Within N12, the (100) face of Ta2Mo (C2/m) (8.0 Å film) is found to have a density of states within about 0.2 eV of the Fermi energy of 1.128 states/eV per atom.
Within GAM, the (110) face of Sc3GaO (Cmcm) (6.4 Å film) is found to have a density of states within about 0.2 eV of the Fermi energy of 1.111 states/eV per atom.
Fe5Pt4Pd (P2/m) was studied in DFT-PBEsol, where its density of states within about 0.2 eV of the Fermi energy equals 0.634 states/eV per atom, its spin polarization near the Fermi level equals -37.36 %, its Hill-averaged shear modulus GH equals 107.7 GPa, its polycrystalline Young's modulus (Hill) equals 279.0 GPa, its largest single-site spin moment (m_max) equals 2.922 Bohr magnetons and its Hill-averaged Poisson ratio equals 0.295.
Within DFT-r2SCAN, V2MoSi (Ama2) is found to have a density of states within about 0.2 eV of the Fermi energy of 0.698 states/eV per atom.
B2 ScAu was studied in OFR2, where its density of states within about 0.2 eV of the Fermi energy equals 0.667 states/eV per atom and its average vF equals 5.667 10⁵ m/s.
Within r2SCAN+SOC, the (100) face of Ti3Ru (Immm) (9.2 Å film) is found to have a density of states within about 0.2 eV of the Fermi energy of 1.251 states/eV per atom.
Hf4CN (Cmmm) was studied in DFT-r2SCAN, where its density of states within about 0.2 eV of the Fermi energy equals 0.407 states/eV per atom.
Within WC, the (0001) surface of Ti2Pd2Sn (R-3m) (4.7 Å film) is found to have a density of states within about 0.2 eV of the Fermi energy of 1.007 states/eV per atom, a spin polarization near the Fermi level of 28.34 % and a largest single-site spin moment (m_max) of 0.428 Bohr magnetons.